First-principles data

We ran HSE06 on the (11-20) surface of Ta4Mo3 (R3m) (9.1 Å film) (remark: doubtful: it includes the strain energy of another functional's geometry) and found that its surface energy is 2.86 J/m².